First-principles data

| Compound | Space group | Case | Functional | Remark | Formation enthalpy [eV] |
|---|---|---|---|---|---|
| TaW5Mo3 | P-1 | neutral Mo vacancy (site 1 of 4), 36-atom cell, from the pure elements | r2SCAN | - | 4.19 |
| SiAs2 | - | neutral As vacancy (site 3 of 4) in a sheet, 48-atom cell, As-rich | LDA | doubtful: it includes the strain energy of another functional's geometry | 1.91 |
| OsO2Cl2 | - | neutral point defect Cl_Os in a sheet, 20-atom cell, μi = μi(pure element) | PBEsol | doubtful | 8.79 |
| HfTi2GeO8 | Pm | neutral point defect Ge_i, 24-atom cell, μi = μi(pure element) | HSE06 | doubtful: it includes the strain energy of another functional's geometry | 2.30 |
| MgTiFe4 | F-43m | neutral point defect V_Ti, 24-atom cell, μi = μi(pure element) | PBEsol | doubtful | 4.32 |
| Sc10Ga3Bi3 | P-62m | neutral point defect O_i, 32-atom cell, μi = μi(pure element) | PBEsol | - | -5.89 |
| W2Ir3Zn | P4/mmm | neutral point defect V_Ir (next to 4 Ir, 4 W and 4 Zn), 24-atom cell, μi = μi(pure element) | HSE06 | doubtful: it includes the strain energy of another functional's geometry | 2.72 |
| Ca2Ag | Pnma | neutral point defect Ca_Ag, Ca-rich case, periodic cell with 24 atoms | PET-OMat-S (machine-learned potential) | - | 0.94 |
| ordered Ba0.75Ca0.25Te | P2/c | neutral point defect V_Ba (site 2 of 3), 32-atom cell, μi = μi(pure element) | r2SCAN+D4 | doubtful: it includes the strain energy of another functional's geometry | 6.66 |
| La3Ga3Al | P-1 | neutral La vacancy (next to 2 Al, 6 Ga and 4 La), 28-atom cell, from the pure elements | r2SCAN | - | 2.58 |
| LaSc5Rh4 | P4/mmm | neutral point defect V_Rh (site 1 of 2), 40-atom cell, μi = μi(pure element) | PET-OMat-S (machine-learned potential) | - | 2.36 |
| TaMoCo5Al | Amm2 | neutral point defect H_i, 32-atom cell, μi = μi(pure element) | PBEsol | - | 0.03 |
| Sr2CoNbO6 | Fm-3m | neutral point defect Co_Nb, 40-atom cell, μi = μi(pure element) | PBEsol | doubtful | 7.73 |
| ZnN6 | P1 | neutral Cl interstitial, 28-atom cell, Zn-rich | HSE06 | doubtful: it includes the strain energy of another functional's geometry | 1.49 |
| PtPdNi4 | F-43m | neutral point defect V_Ni, 24-atom cell, μi = μi(pure element) | PET-OMat-S (machine-learned potential) | - | 0.62 |
| Y2ScGa2 | P4/mbm | neutral point defect V_Sc, 30-atom cell, μi = μi(pure element) | HSE06 | doubtful: it includes the strain energy of another functional's geometry | 2.43 |
| SbSBr | C2/m | neutral Sb-on-S antisite, 36-atom cell, from the pure elements | rVV10 | - | 1.81 |
| Hg2SiTe4 | I-42m | neutral point defect V_Si, 35-atom cell, μi = μi(pure element) | HSE06 | doubtful: it includes the strain energy of another functional's geometry | 3.70 |
| La2Pt3Zn4In | P-4m2 | neutral point defect Zn_Pt (8-fold site), 30-atom cell, μi = μi(pure element) | HSE06 | doubtful: it includes the strain energy of another functional's geometry | 1.08 |
| La2Pt4InSi3 | P-4m2 | neutral point defect In_Pt (site 2 of 3), 30-atom cell, μi = μi(pure element) | BEEF-vdW | doubtful: it includes the strain energy of another functional's geometry | 1.97 |
| Ti4BTe2 | I4/m | neutral point defect V_Te, 28-atom cell, μi = μi(pure element) | PET-OMAD-S (machine-learned potential) | - | 3.48 |
| ZrTaNb4N6 | P3m1 | neutral point defect V_Nb (site 2 of 4), 48-atom cell, μi = μi(pure element) | PET-OMat-S (machine-learned potential) | - | 1.29 |
| FeCo2Ga | P4/mmm | neutral point defect Co_Fe, 32-atom cell, μi = μi(pure element) | mBEEF | doubtful: it includes the strain energy of another functional's geometry | 0.25 |
| HfTiI6 | P-31m | neutral Ar interstitial, 24-atom cell, from the pure elements | MACE-MPA-0 (machine-learned potential) | doubtful: it includes the strain energy of another functional's geometry | 1.29 |